Computed values

rutile MgF₂, Rh dopant on a Mg site; DD-RSH-CAM; distance from the Rh atom to its nearest neighbour, F (charge +2): 1.85 Å; displacement of the Rh atom from the lattice site (charge +2): 0.01 Å; distance from the Rh atom to its nearest neighbour, F (charge +1): 1.94 Å; displacement of the Rh atom from the lattice site (charge +1): 0.01 Å; distance from the Rh atom to its nearest neighbour, F (charge 0): 2.03 Å; displacement of the Rh atom from the lattice site (charge 0): 0.01 Å